monoclinic Ga2O3, Mg_Ga-Be_Ga, net charge -1, electron spin 1/2, host Ga sites with 4 bonds to O averaging 1.84 Å and 6 averaging 2.00 Å, symmetry close to C1 by DD-PBE0 on HSE06 geometries => net unpaired spin on all beryllium atoms combined -0.01 electrons, net unpaired spin on all gallium atoms combined -0.01 electrons, net unpaired spin on all magnesium atoms combined 0.00 electrons, net unpaired spin on all oxygen atoms combined 1.03 electrons